extra H atom at an interstitial site near the amorphous Al2O3/amorphous InGa3Zn2O8 interface, 0.6 Å inside a-InGa3Zn2O8 from interface 1, coordinated by 1 O (q = +1) or 1 Zn (q = -1) | r²SCAN (remark: one site in one model; one charge is only metastable; the glass itself may hold the carrier; its depth differs with its charge; the same calculation in HSE06 missed its lab check) | (+1/-1) charge transition level above the a-InGa3Zn2O8 VBM: 2.64 eV